Simulation summary

Crystal & Symmetry & Case & Method & Remark & m$_e$* [m0] & measured \\
\hline
SnC & P63mc & - & GGA-PBEsol & - & 0.09 & - \\
SiO2 & C2/c & -2.25% biaxial strain in the (001) plane, other dimensions held & GGA-PBEsol & - & 0.76 & SiO2 (amorphous): electron mass 0.5 m_e (film, tunnelling effective mass, thermally grown thin oxide, Fowler-Nordheim tunnelling) \\
tetragonal ZnSnO$_2$ & #107 & - & LAK & - & 0.24 & - \\
hexagonal Cs$_2$Zn$_3$N$_2$Te & #191 & - & PBE+D3(BJ) & - & 0.21 & - \\
monoclinic Ga$_7$AlP$_3$As$_5$ & #6 & -2% biaxial strain in the (001) plane & GGA-PBEsol & doubtful & 0.21 & - \\
rhombohedral Li$_2$TaNbO$_6$ & #148 & +2.4% biaxial strain in the (0001) plane & GGA-PBE & - & 0.60 & - \\
scheelite-type hafnium germanate & - & - & GGA-PBE & doubtful: the k-points may have missed a band edge, or a crossing of bands & 0.45 & - \\
cubic SiGeO$_4$ & #216 & - & LAK & - & 0.51 & - \\
tetragonal Rb$_2$HgF$_4$ & #139 & at 2 GPa & r²SCAN & - & 0.61 & - \\
orthorhombic Ba$_3$Ti$_2$SnO$_9$ & #65 & -3% biaxial strain in the (001) plane, other dimensions held & r²SCAN & - & 1.85 & - \\
monoclinic NaLi$_7$O$_4$ & #8 & +1% biaxial strain in the (010) plane, other dimensions held & GGA-PBE & - & 0.65 & - \\
trigonal CdZn$_5$SeTe$_5$ & #156 & - & DFT-LDA & - & 0.07 & - \\